r2SCAN+D3(BJ) run on PdO2 in No. 166 finished: lowest ω_opt(Γ) (< 0 if imaginary) = 510.3 cm⁻¹